First-principles data

When a neutral Fe-on-Y antisite in LaY2Fe9 [R-3m] (simulation box of 36 atoms) is calculated with HISS, the electronic density of states near the Fermi level (within about 0.4 eV) is 0.420 states/eV per atom, the spin polarization around the Fermi energy is -37.26 %, the net spin magnetisation per cell is 66.08 Bohr magnetons and the largest local spin magnetic moment μ_spin is 3.120 Bohr magnetons.
We ran optB88-vdW on TiW7 [P4/mmm] and found that its electronic density of states near the Fermi level (within about 0.4 eV) is 0.437 states/eV per atom.
When Ba3Hf2ZrP6 [C2/m] is calculated with r2SCAN, the electronic density of states near the Fermi level (within about 0.4 eV) is 0.154 states/eV per atom, the G_VRH is 48.18 GPa, the VRH-averaged elastic modulus E is 119.4 GPa, the ΔH_mix relative to BaZrP2 (R-3m) and BaHfP2 (R-3m) is 0.429 meV atom⁻¹, the ν_VRH is 0.239 and the polycrystalline P-wave velocity is 4.898 km s⁻¹.
When TiNi2Al5 [I4/mmm] is calculated with HSE06, the electronic density of states near the Fermi level (within about 0.4 eV) is 0.239 states/eV per atom.
When Ti2Ag [I4/mmm] is calculated with rev-vdW-DF2, the electronic density of states near the Fermi level (within about 0.4 eV) is 0.860 states/eV per atom.
We ran vdW-DF3-opt2 on La2Zn4GaAl3 [C222] and found that its electronic density of states near the Fermi level (within about 0.4 eV) is 0.311 states/eV per atom.
We ran r2SCAN+SOC on NbWCr2 [P4/mmm] and found that its electronic density of states near the Fermi level (within about 0.4 eV) is 0.615 states/eV per atom.
When ZrRu2Ge2 [I4/mmm] is calculated with HISS, the electronic density of states near the Fermi level (within about 0.4 eV) is 0.246 states/eV per atom, the G_VRH is 78.37 GPa, the VRH-averaged elastic modulus E is 208.0 GPa, the elastic stiffness c11 is 300.3 GPa, the elastic stiffness c12 is 152.1 GPa and the elastic stiffness c13 is 143.8 GPa.
We ran HSE06 on a Mg atom occupying an Ag lattice site (next to 10 Ag and 2 Pd) in Pd2Ag7 [P-31m] (site fraction 1/21) (remark: doubtful) and found that its electronic density of states near the Fermi level (within about 0.4 eV) is 0.307 states/eV per atom.
We ran r2SCAN on a neutral Co vacancy (10-fold site) in Y4Co4Ga [C2/m] (simulation box of 27 atoms) and found that its electronic density of states near the Fermi level (within about 0.4 eV) is 0.936 states/eV per atom.
When ZrTiN2 [P4mm] is calculated with rev-vdW-DF2, the electronic density of states near the Fermi level (within about 0.4 eV) is 0.409 states/eV per atom.
We ran PBEsol on RuNiCu [P3m1] and found that its electronic density of states near the Fermi level (within about 0.4 eV) is 1.198 states/eV per atom.